With PBE, we obtain for the (100) surface of Pt3In5Ga (I-4m2) (4.5 Å film) a surface energy of 0.75 J/m^2.
Calculations on orthorhombic ReMo3S8 (Imm2, No. 44) with optB88-vdW yield a density of states N(E) averaged over approximately E_F ± 0.4 eV of 0.240 states/eV per atom.